Calculated properties

crystal; space group; method; remark; result
Sr4Br7Cl; Pm, no. 6; PET-OMAD-S+D3(BJ) (machine-learned potential); -; "shear modulus (VRH average) 10.61 GPa; VRH Young's modulus 27.70 GPa; max. Γ phonon freq. (computed cell) 183.4 1/cm; ΔH_mix relative to SrBr2 (Pnma) and SrCl2 (Pnma) 3.876 meV per atom; Voigt-Reuss-Hill Poisson ratio ν_VRH 0.305; longitudinal acoustic velocity (polycrystalline average) 3.018 km s⁻¹"
In5P2As2Sb; R3m, no. 160; PET-MAD-S 1.6 (machine-learned potential); -; "shear modulus (VRH average) 25.07 GPa; VRH Young's modulus 65.42 GPa; single-crystal elastic constant C11 93.33 GPa; single-crystal elastic constant C12 39.07 GPa; single-crystal elastic constant C13 33.31 GPa; single-crystal elastic constant C33 105.0 GPa"
MgZn2Hg3S5Se; Cm, no. 8; PET-OMAD-S (machine-learned potential); -; "shear modulus (VRH average) 19.05 GPa; VRH Young's modulus 51.80 GPa; max. Γ phonon freq. (computed cell) 350.3 1/cm; ΔH_mix relative to MgZn5S5Se (Cm) and MgHg5S5Se (Cm) 6.892 meV per atom; Voigt-Reuss-Hill Poisson ratio ν_VRH 0.360; longitudinal acoustic velocity (polycrystalline average) 3.822 km s⁻¹"
Zn3Ag3Al2; P-62m; PET-OMAD-S (machine-learned potential); doubtful: the cell is unstable against strain in DFT; "shear modulus (VRH average) 16.32 GPa; VRH Young's modulus 46.06 GPa; single-crystal elastic constant C11 110.0 GPa; single-crystal elastic constant C12 86.44 GPa; single-crystal elastic constant C13 62.79 GPa; single-crystal elastic constant C33 135.1 GPa"